{"formula": "underdense amorphous InGaZnO4 of density 5.53 g/cm³", "case": "In atom (neighbours O at 2.03, 2.15, 2.15 and 2.31 Å; H at 1.81 Å; nearest metal Zn at 3.16 Å; 1.81 Å from the defect) at an O vacancy holding two H (charge 0; as two H on metals; the missing O was bonded to 2 In and 2 Zn; nearest metals In at 2.0 Å, Zn at 2.2 Å, In at 2.3 Å, Zn at 2.5 Å and Zn at 3.5 Å)", "xc": "HSE06 ΔSCF on r2SCAN geometries", "remark": "not checked against measurements; a learned potential made the glass", "EB(In 3d) − ⟨EB(In 3d, defect-free film)⟩ [eV]": 0.19}